1. CsCl-type NiAl bicrystal with W-for-Ni substitution at its Σ5 (210)[001] symmetric tilt boundary, 1.36 solute atoms per nm²: r²SCAN (remark: not checked against measurements) segregation energy relative to the equivalent site in bulk NiAl (negative if bound), most stable site -0.36 eV